{"formula": "BN", "sg": "F-43m", "case": "C on N's site next to interstitial H, charge -1, spin 1/2, about Cs symmetry, nucleus: B with 1 H at 1.39 Å, 2 N at 1.51 Å and 1 C at 1.52 Å, with the most spin", "xc": "HSE06 hybrid DFT", "remark": "this charge is never the stable one; in a test radical the isotropic part was over 25% off the all-electron value", "smallest-magnitude ¹¹B A-tensor principal component [MHz]": 22.8, "intermediate-magnitude principal value of the ¹¹B hyperfine tensor [MHz]": 22.9, "boron-11 HFC principal value (largest in magnitude) [MHz]": 133, "core-polarization correction to the ¹¹B Fermi-contact hyperfine coupling [MHz]": -54.0}
{"formula": "wurtzite AlN", "sg": "P6₃mc", "case": "B–O complex (B_Al–O_N), charge 0, spin 1/2, about Cs symmetry, nucleus: B with 3 N at 1.59 to 1.60 Å and 1 Al at 2.46 Å, part of the defect and with the most spin", "xc": "HSE06 hybrid DFT", "remark": "in a test radical the isotropic part was over 25% off the all-electron value", "smallest-magnitude ¹¹B A-tensor principal component [MHz]": 77.2, "intermediate-magnitude principal value of the ¹¹B hyperfine tensor [MHz]": 77.3, "boron-11 HFC principal value (largest in magnitude) [MHz]": 179, "core-polarization correction to the ¹¹B Fermi-contact hyperfine coupling [MHz]": -45.4}